First-principles data

VO2(R)
functional: DFT (PBE)
D(E) averaged from about 0.2 eV below to about 0.2 eV above E_F: 0.515 states/eV per atom
spin polarization P close to the Fermi level: 96.47 %
largest on-site spin moment: 0.839 μB

MoReS4 (C2/m), sheet, 1 layer
functional: r²SCAN+D3(BJ)-ATM
D(E) averaged from about 0.2 eV below to about 0.2 eV above E_F: 0.478 states/eV per atom

hcp Ag (P63/mmc), (0001) surface, 7.3 Å film
functional: WC
remark: doubtful
D(E) averaged from about 0.2 eV below to about 0.2 eV above E_F: 0.312 states/eV per atom

Ti, (0001) film, about 9 Å thick
functional: WC
D(E) averaged from about 0.2 eV below to about 0.2 eV above E_F: 1.673 states/eV per atom

Pd2GeSi (P21), (100) surface, 14.8 Å film
functional: DFT (PBEsol)
D(E) averaged from about 0.2 eV below to about 0.2 eV above E_F: 0.377 states/eV per atom

α-CaGe2
functional: PBE+D3(BJ)
D(E) averaged from about 0.2 eV below to about 0.2 eV above E_F: 0.116 states/eV per atom

C54 TiSi2 (Fddd), (010) facet, thickness t = 8.2 Å
functional: DFT (PBEsol)
D(E) averaged from about 0.2 eV below to about 0.2 eV above E_F: 0.542 states/eV per atom

FeB-type LaSi, (010) facet, thickness t = 5.9 Å
functional: PBE+D4
D(E) averaged from about 0.2 eV below to about 0.2 eV above E_F: 1.034 states/eV per atom